Calculations on interstitial Cr diffusion in CoSi2 in Fm-3m, #225 with r2SCAN meta-GGA yield a QTAIM (Bader) net atomic charge of Cr at the saddle point of 0.47 e, a m_Cr at the TS of 2.27 Bohr magnetons, a transition-state relaxation volume of 12.8 Å^3, a nearest chromium-silicon distance at the transition state of 2.27 Å and a nearest chromium-cobalt distance at the transition state of 2.84 Å.

Calculations on interstitial Cr diffusion in ZrC in Fm-3m, #225 with r2SCAN meta-GGA yield a QTAIM (Bader) net atomic charge of Cr at the saddle point of 0.77 e, a m_Cr at the TS of 0 Bohr magnetons, a transition-state relaxation volume of 18.9 Å^3, a nearest chromium-carbon distance at the transition state of 1.84 Å and a nearest chromium-zirconium distance at the transition state of 2.10 Å.

With r2SCAN meta-GGA, we obtain for Al-site Cr (Cr_Al) in Al2Pt in Fm-3m, #225 a net Bader charge of chromium of 0.89 e, a magnetic moment on the Cr atom of 3.43 Bohr magnetons, a V_rel of 1.2 Å^3, a shortest Cr-Pt interatomic distance of 2.59 Å and a shortest Cr-Al interatomic distance of 2.96 Å.

With r2SCAN meta-GGA, we obtain for vacancy-mediated migration of Cr in TiRu in Pm-3m, #221 (substitutional on the Ru site, paired with V_Ru) a Bader charge on Cr in the most stable configuration of -0.48 e, a m_Cr, lowest-energy state of 0 Bohr magnetons, a defect-induced volume change upon relaxation, lowest-energy state of -5.2 Å^3, a nearest chromium-titanium separation in the lowest-energy state of 2.61 Å and a nearest chromium-ruthenium separation in the lowest-energy state of 3.07 Å.

Calculations on a single additional Cr atom in NiSi in Pnma, #62 (occupying a Ni site after displacing its Ni atom) with r2SCAN meta-GGA yield a net Bader charge of chromium of 0.59 e, a magnetic moment on the Cr atom of 1.97 Bohr magnetons, a V_rel of 16.6 Å^3, a shortest Cr-Si interatomic distance of 2.36 Å and a shortest Cr-Ni interatomic distance of 2.48 Å.

With r2SCAN meta-GGA, we obtain for vacancy-mediated migration of Cr in NbC in Fm-3m, #225 (substitutional on the Nb site, paired with V_Nb) a Bader charge on Cr in the most stable configuration of 1.37 e, a m_Cr, lowest-energy state of 2.36 Bohr magnetons, a defect-induced volume change upon relaxation, lowest-energy state of -6.1 Å^3 and a nearest chromium-carbon separation in the lowest-energy state of 2.15 Å.

Calculations on interstitial Cr diffusion in NbSi2 in P6_222, #180 with r2SCAN meta-GGA yield a Bader charge on Cr in the most stable configuration of -0.50 e, a m_Cr, lowest-energy state of 0 Bohr magnetons, a defect-induced volume change upon relaxation, lowest-energy state of 16.4 Å^3, a nearest chromium-silicon separation in the lowest-energy state of 2.15 Å and a nearest chromium-niobium separation in the lowest-energy state of 2.53 Å.